{"formula": "ordered MgS0.6Se0.4", "sg": "I-4m2, No. 119", "xc": "DFT (PBEsol)", "remark": "without LO-TO splitting", "highest zone-center phonon [cm-1]": 381}